Simulation summary

1. orthorhombic HfRhAl in Pnma, orthorhombic, In_Al defect, substitution level 1/8: DFT-r2SCAN density of states N(E) averaged over approximately E_F ± 0.4 eV 0.462 states/eV per atom